First-principles data

## Co3Mn3S8 in R-3m
r²SCAN results
mean Bader basin volume (Co): 9.4 Å³
mean Bader basin volume (Mn): 12.3 Å³
mean Bader basin volume (S): 21.0 Å³

## LiTl2AuTe2 in Ibam
r2SCAN+rVV10 results
field gradient Vzz (Te): 21.8 ×10²¹ V/m²
field gradient's asymmetry (Te): 0.99

## Lu2O11Te4 in C2/c
r²SCAN results
mean electron effective mass: 2.40 m_e

## Ba4IrAg2 in C2/m
r²SCAN results
states at the Fermi level per eV per atom of its element (Ba 5d): 0.50
states at the Fermi level per eV per atom of its element (Ir 5d): 0.14
states at the Fermi level per eV per atom of its element (Ag 4d): 0.019

## RbNa6SbO6 in R-3m
r²SCAN results
electron mass (in the ab plane): 0.35 m_e
electron mass (along c): 0.39 m_e

## Ca2GaGe3Ni4 in P-4m2
r²SCAN results
electrons per atom (filled shells, Ni 3d): 8.9
band centre from the Fermi level (filled shells, Ni 3d): -2.00 eV
electrons per atom (filled shells, Ga 4s): 1.3
band centre from the Fermi level (filled shells, Ga 4s): -6.59 eV
electrons per atom (filled shells, Ga 4p): 2.5
band centre from the Fermi level (filled shells, Ga 4p): -3.33 eV

## GeI4V in C2/m
r2SCAN+U+rVV10 results
formation energy: -0.5 eV/atom

## V4CP2N in P-3m1
r²SCAN results
quadrupole coupling size (N): 0.120 MHz
highest NQR line (N): 0.090 MHz

## BaCu2Ga3 in Cmcm
r²SCAN results
electrons per atom (filled shells, Ga 4p): 2.6
band centre from the Fermi level (filled shells, Ga 4p): -3.21 eV

## Br6GaPuRb2 in P2_1/c
r2SCAN+U results
field gradient Vzz (Rb): -1.30 ×10²¹ V/m²
field gradient's asymmetry (Rb): 0.29
quadrupole coupling size (Rb): 4.20 MHz
highest NQR line (Rb): 2.13 MHz
field gradient Vzz (Ga): 0.48 ×10²¹ V/m²
field gradient's asymmetry (Ga): 0.90

## Gd2Cl5 in P21/m
r2SCAN+rVV10 shifted to the HSE06 gap results
refractive index at 589 nm (at 18° from a): 1.99
refractive index at 589 nm (at 17° from c): 2.30
refractive index at 589 nm (along b): 3.01

## Cl12Cu2Pb5 in C2/m
r2SCAN+rVV10 results
nearest neighbours (Cu–Cl): 2.32 Å
nearest neighbours (Pb–Cl): 2.70 Å

## AuRuZn in P4/nmm
r²SCAN results
bulk modulus: 171 GPa

## Al2Pt3Ti in Pmmm
r²SCAN results
volume: 15 Å³/atom

## Cu4PtZr in F-43m
r²SCAN results
plasma frequency: 2.70 eV
rms Fermi velocity: 4.12 ×10⁵ m/s
resistivity times mean free path: 30.2 ×10⁻¹⁶ Ω m²

## AuCTa2 in R-3m
r²SCAN results
reflectance (450 nm): 44 %
reflectance (550 nm): 51 %
reflectance (633 nm): 55 %
reflectance (650 nm): 55 %